crystal  case  theory  remark  molecular adsorption energy (negative if bound) [eV]
amorphous Al₂O₃ surface bearing 7.2 OH groups per nm²  dicarbonyl(methylcyclopentadienyl)(nitrosyl)molybdenum adsorbed on a full inhibitor layer of aniline (bound by aniline + OH* → C6H6N* + H2O; 4.5 per nm²), less one molecule per cell,, A = 1.11 nm² per cell  optB88-vdW//r²SCAN+rVV10  not checked against measurements; one patch of a glass that a learned potential made; the slab has a lower form  -0.83
bare Ru(0001)  MoO2Cl2 adsorbed on a full inhibitor layer of pyridine (bound by pyridine → pyridine*; 2.5 per nm²), 1.57 nm² cell  r²SCAN+rVV10  not checked against measurements; the inhibitors move aside, over an unknown barrier  -2.45
amorphous Si3N4 with 4.3 NH2 and 4.3 NH per nm²  (cyclopentadienyl)tris(dimethylamido)hafnium adsorbed on a full inhibitor layer of 1,2,4-triazole (bound by triazole + NH2* → C2H2N3* + NH3; 3.4 per nm²), less one molecule per cell,, 1.16 nm² cell  optB88-vdW//r²SCAN+rVV10  not checked against measurements; one patch of a glass that a learned potential made; the slab has a lower form  -1.42
amorphous SiO₂ surface bearing 4.1 OH groups per nm²  MoO2Cl2 adsorbed on a full inhibitor layer of benzotriazole (bound by benzotriazole + OH* → C6H4N3* + H2O; 2.1 per nm²), less one molecule per cell,, A = 1.45 nm² per cell  r²SCAN+rVV10  not checked against measurements; a better pose may have been missed; one patch of a glass that a learned potential made; the reference layer relaxed to a lower form; the slab has a lower form  -0.85
bare W(110)  Mo(CO)6 adsorbed on a full inhibitor layer of trichloro(propyl)silane (bound by Si(nPr)Cl3 → SiC3H7* + 3 Cl*; 1.3 per nm²), less one molecule per cell,, 1.48 nm² cell  optB88-vdW//r²SCAN+rVV10  not checked against measurements; the adsorbed molecule has taken so much charge that it has all but reacted  -4.59
H/O/TiN(111) with a full O layer on the next-layer N sites and an H:O ratio of 1:3, H sitting on O  TiCl4 adsorbed, A = 0.93 nm² per cell  r²SCAN+rVV10  not checked against measurements  -0.91
hydroxylated (1̄11) surface of monoclinic ZrO₂, with 4.5 bridging OH groups per nm²  tetrakis(dimethylamido)hafnium adsorbed on a full inhibitor layer of trimethoxy(propyl)silane (bound by Si(nPr)(OMe)3 + H* → SiC5H13O2* + CH4O; 2.3 per nm²), A = 1.33 nm² per cell  HSE06-D3(BJ)//r²SCAN+rVV10  not checked against measurements; includes a rearrangement of the surface  -0.76
bare copper(111)  dicarbonyl(methylcyclopentadienyl)(nitrosyl)molybdenum adsorbed, A = 0.88 nm² per cell  rev-vdW-DF2//r²SCAN+rVV10  this method missed its lab check on desorption  -0.74
amorphous HfO₂ surface bearing 6.7 OH groups per nm²  trimethoxy(propyl)silane adsorbed, A = 1.19 nm² per cell  ωB97M-V//r²SCAN+rVV10  not checked against measurements; one patch of a glass that a learned potential made  -1.67